DFT results

rev-vdW-DF2 gives the band of the rock of CH2 bonded to C and Mo (mixed with the rock of CH3 bonded to C; one mode per cell) at the reacting site after the step O-MoCl4* + BEt3 → O-MoEtCl3* + BEt2Cl (earlier: MoCl5 binds at O-H and loses Cl as HCl) on SiO2(101) (α-cristobalite, 4.9 single silanols/nm²) (1.6 nm² cell) (remark: such values missed their lab check in r2SCAN+rVV10; the product may have lower forms) a vibrational frequency in the harmonic approximation of 744 cm⁻¹.